Calculated properties

Compound; System; Theory; Remark; Oxygen 1s core-level binding energy minus its mean value in the film without defects [eV]
amorphous InGaZnO4 cooled from the melt at 270 K/ps; "O atom (neighbours Ga at 1.85 Å (which has 4 O), Ga at 1.85 Å (4 O), In at 2.26 Å (5 O); 2.37 Å from the defect) at an O vacancy (charge +2; the missing O was bonded to 2 Ga and 1 Zn; nearest metals Ga at 2.1 Å, Ga at 2.7 Å, Zn at 2.7 Å, Ga at 3.4 Å and Zn at 3.9 Å)"; HSE06 ΔSCF on r2SCAN geometries; "not checked against measurements; a learned potential made the glass; without the cell's charged background, about 0.2 eV higher per unit of positive charge"; 1.02